At the HISS level, interstitial hydrogen near the interface between amorphous HfO2 and the underlying amorphous In2O3 (6.8 Å into the amorphous In2O3 from interface 2, bonded to 1 O at charge +1, bonded to 2 In at charge -1) (remark: one site in one model; one charge is only metastable; its depth differs with its charge; the same calculation in HSE06 missed its lab check) shows a +1/-1 trap level above the valence band edge of amorphous In2O3 of 4.46 eV.